* the reaction MoF2* → MoF* + F* on Mo/N-terminated β-Mo2N(001): RPBE//rev-vdW-DF2 forward barrier E_a,fwd, referenced to the adsorbed reactant 0.51 eV
* orthorhombic disilicon dinitride oxide (#36), (C_N–v_N) defect complex, charge -1, spin 1/2, about C1 symmetry, nucleus: N with 3 Si at 1.70 to 1.75 Å, 1.75 Å from the atom with the most spin: DD-PBE0 on HSE06 geometries isotropic hyperfine parameter A_iso of ¹⁴N 26.3 MHz, nitrogen-14 anisotropic hyperfine parameter (A∥ − a)/2 2.34 MHz, ¹⁴N NQCC -2.25 MHz, net unpaired spin inside the atomic Voronoi polyhedron 0.051 electrons
* amorphous In-Ga-Zn oxide (In:Ga:Zn = 4:2:3), In atom (bonded to 5 O and 1 H; to 5 O without the defect; 1.95 Å from the defect) at interstitial H (charge -1; as H on metal; nearest metals Zn at 1.7 Å, In at 2.0 Å, Ga at 2.5 Å, Zn at 3.0 Å and In at 3.1 Å): LAK on r²SCAN geometries (remark: such values missed their lab check, which had only other elements; a learned potential made the glass; usually not the lowest form at this charge; includes a lasting rearrangement of the glass) nuclear quadrupole interaction constant C_Q(¹¹⁵In) 277 MHz
* gas-phase dissociation Rh(allyl)3 → Rh(allyl)2 + allyl: B2GP-PLYP-D3(BJ)//ωB97X-D3(BJ) (remark: not checked against measurements) bond dissociation energy D_0 2.47 eV
* the reaction Pt(MeCp)(CH3)2* → Pt(CH3)2* + (MeCp)* on Si-terminated PtSi(011) (axes b < a < c): harmonic transition-state theory on RPBE//rev-vdW-DF2 (remark: a pose with a barely broken bond is lower; the barrier may be far too high, as the path may not begin at the reactant's lowest pose) log10 k_b (s⁻¹ per site, unit coverages) at 300 °C -1.4
* wurtzite InN (P63mc), Zn on In's site, charge -1, no free-carrier scattering, 1e20 defects/cm³, averaged over directions: PBEsol (partly with r²SCAN force constants) + T-matrix and Boltzmann transport (remark: the same calculation in r2SCAN missed its lab check on dopants that give free carriers; the defect's scattering is probably a little low; the host's gap nearly or wholly closes in this functional) suppression of the phonon thermal conductivity at 300 K 26 %, extra thermal resistivity at T = 300 K 3.1 m K/kW
* polar Pca2₁ phase of Hf0.5Zr0.5O2 with 12.5 cat.% Gd and 12.5 cat.% Nb, stress-free, Hf12Zr12Gd4Nb4O64 SQS supercell, one configuration: r²SCAN+rVV10 cell volume per cation 34.10 Å^3, avg. polar displacement of anions vs. ideal fluorite lattice sites 0.285 angstrom
* gallium arsenide, B diffusing interstitially, path: the lowest for long-range travel, charge +1: PBEsol (remark: a rival form or path lies close; the same calculation in r2SCAN missed its lab check) lowest principal value of the elastic dipole difference, saddle point minus orientation-averaged ground state (positive = expansive) -5.4 eV, intermediate principal value of the saddle-point elastic dipole tensor relative to the orientation-averaged ground state (positive = expansive) 0.0 eV, largest principal value of the saddle-point elastic dipole tensor relative to the orientationally averaged ground-state dipole tensor (positive for lattice expansion) 7.4 eV
* neutral Li atom interacting with a neutral Pb atom in vacuum, b = 0 trajectory on the lowest electronic state found, as a function of relative translational energy: scalar-relativistic r²SCAN (remark: not checked against measurements) closest-approach distance at 300 eV 0.567 angstrom, closest-approach distance at 1000 eV 0.3669 angstrom, closest-approach distance at 3000 eV 0.2284 angstrom
* gas-phase reaction CoCp(CO) + B(OH)(OSiH3)2 → CoH(OB(OSiH3)2)Cp(CO), second reactant: a molecular model of boron's hydroxyl; surface modeled: silica: ωB97M-V//ωB97X-D3(BJ) Eckart tunneling coefficient of the highest-lying TS along the singlet reaction path at 100 °C 2.8, Eckart tunneling coefficient of the highest-lying TS along the singlet reaction path at 200 °C 1.9, Eckart tunneling coefficient of the highest-lying TS along the singlet reaction path at 300 °C 1.5, Eckart tunneling coefficient of the highest-lying TS along the singlet reaction path at 400 °C 1.3
* diamond cubic Si (Fd-3m), Se on Si's site next to a vacancy of Si, charge -1, spin 1/2, about Cs symmetry, nucleus: Si with 4 Si at 2.36 Å, 4.08 Å from the atom with the most spin, mean of 2 alike: HSE06 (remark: sensitive to the k-mesh; the isotropic part lacks core polarization) ²⁹Si isotropic hyperfine coupling constant -15.8 MHz, anisotropic ²⁹Si hyperfine constant b (A∥ = a + 2b) -2.03 MHz
* Zr(NMe2)4 adsorbed on bare Ir(111), molecular adsorption, coverage 0.98 nm⁻²: r²SCAN+rVV10 adsorption-induced deformation energy of the surface 0.40 eV, adsorbate deformation energy 2.85 eV, interaction energy between the distorted adsorbate and distorted surface -7.38 eV, nonlocal correlation contribution to the adsorption energy (dispersion) -1.52 eV
* RuAl (Pm-3m), antisite disorder, long-range order parameter 0.91, where 1 is ordered and 0 random: PBEsol typical nearest-neighbor distance d(Al–Al) 2.88 angstrom, typical nearest-neighbor distance from Al to Ru 2.56 angstrom, typical nearest-neighbor distance d(Ru–Ru) 2.94 angstrom
* Pb atom adsorbed on free-standing defective graphene with a tetravacancy, one C and its first-neighbour shell being absent: HSE06+rVV10 on r²SCAN+rVV10 geometries (remark: the same calculation in r2SCAN+rVV10 missed its lab check) binding strength at the deepest site, measured from the isolated atom (positive if bound) 2.29 eV, transition-state energy relative to the isolated atom, for passage through the sheet 0.02 eV, relative energy of the deepest site (zero: adatom on pristine sheet) -1.83 eV, transition-state energy of through-layer migration, adatom on the pristine layer as reference 0.48 eV
* gaseous WOS⁻, quartet, anion of: oxosulfidotungsten: ωB97X-D3(BJ) harmonic frequency 1 of 3 (lowest to highest) 158 1/cm, harmonic frequency 2 of 3 (lowest to highest) 485 1/cm, harmonic frequency 3 of 3 (lowest to highest) 949 1/cm
* clean NiSi(010) (Pnma setting, b the shortest axis), F atom (bonded to W, and to Ni of the surface) of intact adsorbed WF6, coverage = 0.89/nm2: RPBE ΔSCF on r²SCAN+rVV10 geometries (remark: not checked against measurements; the thin slab distorts; the surface is metastable, as it has a lower form; partly dissociated, with a bond stretched by over 18%; at best metastable, as a reacted form is lower) F 1s binding energy shift relative to F bonded to W in gas-phase WF6 (work function of the adsorbate-free surface added) -3.96 eV
* the gas-phase reaction SiH3Ph → SiH3 + Ph: ωB97M(2)//PBE0-D3(BJ) (remark: not checked against measurements) bond dissociation enthalpy (BDE) at 298 K 414.7 kJ/mol
* single platinum adatom on a bare TiN(100) surface: r²SCAN+rVV10 (remark: this method missed its lab check on barriers; the program warned about an electronic state) lowest-barrier direction's hop activation energy 0.103 eV
* α-cristobalite SiO2(101) with 4.9 single silanols per nm², band of the O-H stretch of weakly hydrogen-bonded OH bonded to Si (the lower in wavenumber of 2 such; one mode per cell) at the reacting site after the step Hf-O-H* + ZrCl4 → Hf-O-ZrCl3* + HCl (earlier: HfCl4 binds at O-H and loses Cl as HCl, then H2O replaces the grafted group's Cl with OH, releasing HCl (three times)), 1.6 nm² cell: rev-vdW-DF2 (remark: such values missed their lab check in r2SCAN+rVV10; the product may have lower forms) harmonic vibrational wavenumber ν̃ 3479 1/cm
* OH/NH-terminated β-Si3N4(0001) (6.0 OH/nm², 6.0 NH/nm²), etch step (*N)SiF3 + HCl(g) → *NH + SiClF3(g) (HCl breaking the last Si-N back bond; once the site has reacted with 2 HF), simulation cell of 1.50 nm²: transition-state theory on rev-vdW-DF2//r²SCAN+rVV10 (remark: r2SCAN+rVV10 missed its lab check on barriers; the reference surface relaxed to a lower form; the surface is metastable, as it has a lower form) log10 of the forward rate per vacant site (s⁻¹) from the gas at a reactant partial pressure of 1 Torr and 25 °C -7.4, log10 of the forward rate per vacant site (s⁻¹) from the gas at a reactant partial pressure of 1 Torr and 250 °C -3.3, log10 of the forward rate per vacant site (s⁻¹) from the gas at a reactant partial pressure of 1 Torr and 600 °C -1.0, log10(k/s⁻¹) for barrier crossing from the adsorbed state at 25 °C -4.0, log10(k/s⁻¹) for barrier crossing from the adsorbed state at 250 °C 2.9, log10(k/s⁻¹) for barrier crossing from the adsorbed state at 600 °C 6.6
* substitutional N on the O site in amorphous In-Zn-O (In:Zn = 5:1), at an O site originally bonded to Zn at 2.04 Å, In at 2.27 Å, In at 2.32 Å, In at 2.43 Å, In at 2.53 Å: r2SCAN (remark: a learned potential made the glass; not checked against measurements, and a related check on crystals missed; a single hole may be bound too weakly; one site in one model) effective correlation energy U_eff 0.03 eV
* bare Co(0001) surface, Mo atom (in MoO2; bonded to 2 O, and to 3 Co of the surface) of the adsorbed product of the step MoO2Cl* → MoO2* + Cl* (earlier: MoO2Cl2 dissociates at its bond to Cl), coverage = 1.19/nm2: RPBE ΔSCF on r²SCAN+rVV10 geometries (remark: its lab check passed, but had no case like this; its calibration, in a metal, may not carry over; the product may have lower forms; less sure for a transition metal in a compound) Mo 3d5/2 XPS peak position on a Fermi-referenced binding-energy scale calibrated with one measured line 228.43 eV
* zinc-blende SiGe, point defect Tc_Si, chemically ordered alloy, total spin moment of 1 μ_B in the 0 charge state and 0 μ_B in the -1 charge state: r²SCAN + one-dimensional multiphonon theory with HSE06 coupling (remark: other routes probably dominate; such values missed their lab check badly, and real capture can be far faster) σ_n(T = 300 K) for direct multiphonon capture of an electron at a defect of charge 0 1.6e-23 cm²
* interstitial H in a-InGaZnO4 at a reduced density of 4.75 g/cm³: HISS (remark: a learned potential made the glass; the activation energy is too high, to judge by measurements) σ(E_m) for long-range migration from the deepest site, over samples, q = +1 0.22 eV